Calculated properties

r2SCAN predicts that Pb substituting for In (next to 1 As and 3 Sb) in In3Ga2AsSb4 (P1) (1 in 9) (remark: doubtful) has a ΔE_sub of 1.05 eV.